DFT results

ωB97X-D3(BJ) gives gaseous HfI4⁻ (doublet, anion of: hafnium tetraiodide) a central atom–ligand distance d(Hf–I) of 2.733 angstrom, a smallest I–Hf–I bond angle of 101 ° and a maximum I-Hf-I angle of 127 °. ωB97X-D3(BJ) predicts that the initial adduct of HfI₄ with SiH(OSiH₃)₃ in their gas-phase reaction to form Hf(Si(OSiH₃)₃)I3 and HI (singlet; second reactant: a molecular model of a hydride; surface modeled: silica) has a Hf–I separation for the bond that undergoes scission in the reaction of 2.70 angstrom, a Mayer bond order of the reaction's scissile Hf–I bond of 1.10, a H–Si separation for the bond that undergoes scission in the reaction of 1.46 angstrom, a Mayer bond order of the reaction's scissile H–Si bond of 0.96, a distance between the Hf and Si atoms that become bonded in the reaction of 3.37 angstrom and a Hf-Si Mayer bond order (bond formed by the reaction) of 0.05. ωB97X-D3(BJ) predicts that the gas-phase reaction HfI4 + Si(NH2)4 → Hf(NH2)I3 + SiI(NH2)3 (second reactant: a molecular model of an amino group; surface modeled: silicon nitride) has a first reactant's reacting Hf–I bond length of 2.64 angstrom, a Mayer bond order in reactant 1 of the Hf–I bond involved in the reaction of 1.26, a q(Hf) (Hirshfeld, reactant 1) of 0.39 e, a Si–N interatomic distance for the bond undergoing reaction in the second reactant of 1.72 angstrom, a Mayer's bond order for the reacting silicon-nitrogen bond in the second-listed reactant of 1.18 and a net atomic charge of Si in the second reactant from Hirshfeld analysis of 0.46 e. PBE0-D3(BJ) predicts that gaseous HfI(OMe)3 has a Hf-L bond length (L bound through I) of 2.751 angstrom, a Hf-L bond length (L bound through O) of 1.894 angstrom, a q_IAO of the central Hf of 1.42 e and a Bader charge of the central Hf atom of 2.56 e.